* In₂GeTe [I4̄2d, tetragonal], -1.6% (001) biaxial strain: DFT (r2SCAN) (001) out-of-plane strain 1.666 %
* Fe2PtPd [P4/mmm], +2.4% biaxial strain in the (001) plane: DFT (r2SCAN) (001) out-of-plane strain -2.439 %
* Ni₂AuGa [P4/mmm, tetragonal], +2.4% (001) biaxial strain: DFT (r2SCAN) (001) out-of-plane strain -3.198 %
* Pd₂AuZn₃ [P4/mmm, tetragonal], +0.5% (001) biaxial strain: DFT (r2SCAN) (001) out-of-plane strain -0.776 %